DFT results

When PtRhNiAl3 in P3m1 is calculated with WC, the D(E) averaged from about 0.2 eV below to about 0.2 eV above E<sub>F</sub> is 0.511 states/eV per atom. When CoAgCu in Imm2 (at 9 GPa) is calculated with GGA-PBEsol, the D(E) averaged from about 0.2 eV below to about 0.2 eV above E<sub>F</sub> is 1.320 states/eV per atom, the ⟨v<sub>F</sub>⟩ is 2.333 10⁵ m/s, the spin polarisation near the Fermi level is -75.68 % and the maximum site-projected spin moment is 1.508 Bohr magnetons. When Fe<sub>7</sub>Ni in P-6m2 is calculated with GGA-PBEsol, the D(E) averaged from about 0.2 eV below to about 0.2 eV above E<sub>F</sub> is 1.245 states/eV per atom, the spin polarisation near the Fermi level is -4.35 % and the maximum site-projected spin moment is 1.015 Bohr magnetons. When Pb<sub>2</sub>BiTaO<sub>6</sub> in P4/mmm (at a pressure of 3 GPa) is calculated with GGA-PBE, the D(E) averaged from about 0.2 eV below to about 0.2 eV above E<sub>F</sub> is 0.180 states/eV per atom.